Calculated properties

| crystal | system | theory | remark | result |
|---|---|---|---|---|
| amorphous InGaZnO4 (cooled at 270 K/ps) | O atom (neighbours Ga at 1.86 Å (which has 4 O), Zn at 2.05 Å (4 O), In at 2.18 Å (6 O), In at 2.36 Å (6 O); 2.58 Å from the defect) at an O vacancy (charge 0; the missing O was bonded to 1 In, 2 Ga and 1 Zn; nearest metals In at 1.2 Å, Ga at 1.7 Å, Ga at 2.3 Å, Zn at 2.6 Å and In at 3.6 Å) | r²SCAN with a full core hole | such values missed their lab check; a learned potential made the glass | defect-induced shift of the same atom's O K-edge onset -0.12 eV; change in oxygen K-edge X-ray absorption centroid energy from that of the same atom without the defect -0.23 eV |
| amorphous multicomponent oxide with In, Ga and Zn cations in a mole ratio of 3:2:1 | O atom (neighbours Ga at 1.92 Å (which has 3 O), In at 2.13 Å (6 O), In at 2.16 Å (5 O); 3.0 Å from the defect) at an O vacancy (charge 0; the missing O was bonded to 3 In and 1 Ga; nearest metals Ga at 1.4 Å, In at 1.8 Å, In at 2.3 Å, In at 2.9 Å and Ga at 3.7 Å) | LAK with a full core hole on r²SCAN geometries | such values missed their lab check; a learned potential made the glass; the structure isn't a minimum in HSE06 | defect-induced shift of the same atom's O K-edge onset -0.59 eV; change in oxygen K-edge X-ray absorption centroid energy from that of the same atom without the defect 0.23 eV |
| amorphous In-Ga mixed oxide with a molar In-to-Ga ratio of 1:1 | O atom (neighbours In at 2.05 Å (which has 4 O), In at 2.16 Å (5 O), In at 2.31 Å (6 O), In at 2.35 Å (6 O); 2.18 Å from the defect) at an O vacancy (charge +2; the missing O was bonded to 3 In and 1 Ga; nearest metals In at 2.4 Å, In at 2.4 Å, Ga at 2.5 Å, In at 2.6 Å and Ga at 3.1 Å) | r²SCAN with half a core hole | such values missed their lab check; a learned potential made the glass; includes a lasting rearrangement of the glass | defect-induced shift of the same atom's O K-edge onset 0.05 eV; change in oxygen K-edge X-ray absorption centroid energy from that of the same atom without the defect -0.49 eV |
| amorphous In-Zn mixed oxide with a molar In-to-Zn ratio of 5:1 | O atom (neighbours In at 2.11 Å (which has 5 O), In at 2.13 Å (6 O), In at 2.30 Å (5 O), In at 2.38 Å (6 O); 1.7 Å from the defect) at an O vacancy (charge +2; the missing O was bonded to 3 In; nearest metals In at 2.0 Å, In at 2.3 Å, In at 2.7 Å, In at 3.2 Å and In at 3.3 Å) | r²SCAN with half a core hole | such values missed their lab check; a learned potential made the glass | defect-induced shift of the same atom's O K-edge onset -0.11 eV; change in oxygen K-edge X-ray absorption centroid energy from that of the same atom without the defect -0.86 eV |
| amorphous Ga-Zn oxide (Ga:Zn = 1:5) | O atom (neighbours Ga at 1.91 Å (which has 4 O), Zn at 1.92 Å (4 O), Zn at 1.97 Å (3 O), Zn at 2.06 Å (3 O); 2.77 Å from the defect) at an O vacancy (charge 0; the missing O was bonded to 4 Zn; nearest metals Zn at 1.6 Å, Zn at 1.7 Å, Zn at 1.7 Å, Zn at 1.9 Å and Zn at 3.7 Å) | r²SCAN with a full core hole | such values missed their lab check; a learned potential made the glass | defect-induced shift of the same atom's O K-edge onset -0.61 eV; change in oxygen K-edge X-ray absorption centroid energy from that of the same atom without the defect -0.02 eV |
| amorphous multicomponent oxide with In, Ga and Zn cations in a mole ratio of 1:4:1 | O atom (neighbours Ga at 1.83 Å (which has 4 O), Ga at 1.90 Å (4 O), Zn at 2.00 Å (4 O); 2.4 Å from the defect) at an O vacancy (charge +2; the missing O was bonded to 2 Ga and 1 Zn; nearest metals Ga at 2.3 Å, Zn at 2.4 Å, Ga at 2.6 Å, Ga at 3.5 Å and Ga at 3.6 Å) | LAK with a full core hole on r²SCAN geometries | such values missed their lab check; a learned potential made the glass | defect-induced shift of the same atom's O K-edge onset 0.06 eV; change in oxygen K-edge X-ray absorption centroid energy from that of the same atom without the defect -0.24 eV |
| amorphous In-Zn mixed oxide with a molar In-to-Zn ratio of 1:2 | O atom (neighbours Zn at 1.93 Å (which has 4 O), In at 2.05 Å (5 O), In at 2.13 Å (6 O); 3.23 Å from the defect) at an O vacancy (charge +2; the missing O was bonded to 3 Zn; nearest metals Zn at 2.1 Å, Zn at 2.2 Å, Zn at 2.8 Å, Zn at 2.8 Å and Zn at 3.2 Å) | r²SCAN with a full core hole | such values missed their lab check; a learned potential made the glass | defect-induced shift of the same atom's O K-edge onset -0.37 eV; change in oxygen K-edge X-ray absorption centroid energy from that of the same atom without the defect 0.02 eV |
| amorphous Ga-Zn mixed oxide with a molar Ga-to-Zn ratio of 2:1 | O atom (of those within 4 Å) whose 1s level changes most at an O vacancy (charge 0) | r²SCAN with half a core hole | such values missed their lab check; a learned potential made the glass; some sites include a lasting rearrangement of the glass | ΔE_onset at the O K absorption edge (same atom, with defect minus without), mean over the 11 sites with 2 Ga + 1 Zn coordination -0.37 eV; per-atom defect-induced shift of the O K-edge onset, averaged over the 13 O sites coordinated by 3 Ga -0.56 eV; ΔE_onset at the O K absorption edge (same atom, with defect minus without), mean over the 3 sites with 1 Ga + 3 Zn coordination -0.31 eV; shift of the intensity-weighted mean energy of the oxygen K-edge absorption from the same atom's defect-free value, averaged across 32 sites -0.05 eV; O K-edge XAS center-of-mass shift relative to the same atom with no defect (bottom of the range over 32 sites) -0.48 eV; shift in the center of gravity of the O K-edge absorption spectrum relative to the same atom in the defect-free structure, highest value among 32 sites 0.39 eV |